DFT results

- rhombohedral AuLaO2 (space group R-3m), +1.5% biaxial strain in the (0001) plane: GGA-PBEsol volume 19.3 Å³/atom
- FeTaF6 (space group Fm-3m), -1% uniaxial strain along [001]: GGA-PBEsol volume 16.1 Å³/atom
- trigonal MoSrF6 (space group P312): HSE volume 17.3 Å³/atom
- tetragonal Zn2NiSc3 (space group P4/mmm): DFT-LDA volume 16.4 Å³/atom